{"compound": "ScMgGa2", "space_group": "P4/mmm", "method": "r2SCAN", "unscreened Drude plasma energy [eV]": 5.49, "first (lowest) plasmon energy [eV]": 14.18, "percentage of solar radiation absorbed by an opaque slab [%]": 38, "visible transmittance T_vis at a film thickness of 10 nm [%]": 13, "width of the photon-energy range with hyperbolic dispersion [eV]": 0.00, "mean ε2 over 800–2500 nm (interband only, no Drude term)": 20}
{"compound": "Ce2Rh3Be", "space_group": "R-3m", "method": "r2SCAN", "interband part of Im ε(ω) at a photon energy of 3 eV": 22, "interband part of Im ε(ω) at a photon energy of 5 eV": 9.2}
{"compound": "Mo2N3", "space_group": "Cm", "method": "r2SCAN", "400–700 nm absorption cross section per volume of a sphere in water in the small-particle limit [μm²/μm³]": 7.5, "700–1350 nm absorption cross section per volume of a sphere in water in the small-particle limit [μm²/μm³]": 2.2}
{"compound": "Am1 Ba4 Mn3 O12", "space_group": "#166", "method": "r2SCAN+U", "hole eff. mass (ab plane) [m0]": 14}
{"compound": "Hf1 Mg2 N6 Nb3", "space_group": "#12", "method": "r2SCAN", "bulk resistivity times mean free path along the axis where the product is largest [×10⁻¹⁶ Ω m²]": 35.9}
{"compound": "BaZnSbH", "space_group": "P3m1", "method": "HSE06", "calculated smallest valence-to-conduction band separation at the same k-point [eV]": 1.98, "calculated Eg^SOC [eV]": 1.45, "calculated direct band gap with SOC [eV]": 1.77}
{"compound": "Ni8Ir2Zn", "space_group": "C2/m", "method": "r2SCAN", "Ni 3d PDOS per atom integrated over occupied states": 8.8, "nickel 3d band centre (filled states only, Fermi level at zero) [eV]": -2.18, "Ir 5d PDOS per atom integrated over occupied states": 8.0, "iridium 5d band centre (filled states only, Fermi level at zero) [eV]": -3.76, "Zn 3d PDOS per atom integrated over occupied states": 10, "zinc 3d band centre (filled states only, Fermi level at zero) [eV]": -7.36}
{"compound": "Ag1 Ba2 H6 Na1", "space_group": "#225", "method": "r2SCAN+SOC", "valence-band spin-splitting energy [meV]": 0.00, "valence-band spin-splitting coefficient α [eV Å]": 0.00, "magnitude of the conduction-band spin splitting [meV]": 0.00, "coefficient α of the linear-in-k spin splitting in the conduction band [eV Å]": 0.00}